bare Pt(111) surface, reaction Mo(C6H6)2 → C12H11Mo* + H* (by C-H scission), cell footprint 1.07 nm² by r2SCAN+rVV10 (remark: crowded by its periodic images; its electronic state is in doubt) => Bader atomic charge of the Pt atom taking part in the reaction, at the transition state 0.04 e, Bader atomic charge of the C atom taking part in the reaction, at the transition state -0.16 e, Bader atomic charge of the H atom taking part in the reaction, at the transition state 0.08 e